DFT results

Zr2Co6B (Fm-3m), cobalt-site nickel (Ni_{Co}), 1 in every 24 substituted / DFT-r2SCAN / a-axis length: 7.521 Å / d_avg (doped site to nearest atom): 1.971 Å / relative variation of the volume per atom: -0.021 %
WCo4 (I4/m) / DFT-PBEsol / a-axis length: 5.627 Å / lattice parameter c: 3.511 Å / D_calc: 12.53 g/cm³ / mean distance to the closest neighbouring atom: 2.446 Å / average bond length from W to its 12 closest atoms: 2.520 Å
CaY2Au2CuIn3 (Amm2) / DFT-r2SCAN / a-axis length: 3.750 Å / lattice parameter b: 13.56 Å / lattice parameter c: 7.854 Å / D_calc: 8.478 g/cm³ / mean distance to the closest neighbouring atom: 2.876 Å / shortest interatomic contact: 2.705 Å
Cd6SnO8 (Fm-3m) / DFT-r2SCAN / a-axis length: 9.370 Å
Hf2ZrN2 (R3m), nitrogen-site carbon (C_{N}) (next to 3 Hf and 3 Zr), 1 in every 14 substituted / DFT-r2SCAN / a-axis length: 3.222 Å / lattice parameter c: 23.49 Å / ⟨dNN⟩ (dopant site, 6-fold coordination): 2.277 Å / relative variation of the volume per atom: 0.392 %
4H-zinc sulfide, sulfur-site carbon (C_{S}) (site 1 of 2), 1 in every 16 substituted / DFT-r2SCAN / a-axis length: 3.781 Å / lattice parameter c: 12.33 Å / ⟨dNN⟩ (dopant site, 4-fold coordination): 2.056 Å / relative variation of the volume per atom: -2.502 %
Zr3Nb5C4N4 (P1) / DFT-r2SCAN / a-axis length: 3.116 Å / lattice parameter b: 6.264 Å / lattice parameter c: 9.943 Å
stannite Cu2ZnSiTe4, zinc-site bismuth (Bi_{Zn}), 1 in every 4 substituted / DFT-r2SCAN / a-axis length: 6.098 Å / lattice parameter c: 11.85 Å / ⟨dNN⟩ (dopant site, 4-fold coordination): 3.021 Å / relative variation of the volume per atom: 3.570 %